First-principles data

V2O5 (P21/c), sheet, 2 layers | r²SCAN+rVV10 | VBM depth below vacuum 9.12 eV
monoclinic potassium tetrafluoropalladate(II) (C2/m), (110) face, slab thickness = 10.0 Å | MS1 | VBM depth below vacuum 4.52 eV